We ran r2SCAN on r2SCAN+rVV10 geometries on a surface Ir atom (bonded to 9 Ir, and to Cl of the adsorbate; 1.2 Å below the adsorbate-free surface's top heavy atom) beside reacted SiMe3Cl (split into C3H9Si (on O) and Cl (on Ir)) on Ir(111), with a quarter layer of O in fcc hollows (2×2) (coverage 0.98 per nm²) (remark: other products may be lower) and found that its Bader charge on Ir in the ground state is 0.13 e and its Bader charge on core-ionised Ir, counting the hole's positive charge is -0.04 e.